aqueous cleavage of the Si-O bond of Si(OH)-O at a corner of the cube Si8O12, whose other corners bear H (a cluster model of SiO2) by H3PO4, associative pathway, 3 additional explicit waters, etchant concentration 1 mol/L by ωB97M-V/SMD//B3LYP-D4 (remark: this method missed its lab check) → Gibbs energy of the reactant complex relative to the separated reactants (25 °C) 14.4 kJ/mol, Gibbs energy of the first transition state relative to the separated reactants (Si-O forms, 25 °C) 63.7 kJ/mol, Gibbs energy of the intermediate relative to the separated reactants (adduct, 25 °C) 61.0 kJ/mol, Gibbs energy of the second transition state relative to the separated reactants (Si-O breaks and 2 H transfers, 25 °C) 81.2 kJ/mol, Gibbs energy of the product complex relative to the separated reactants (25 °C) 32.2 kJ/mol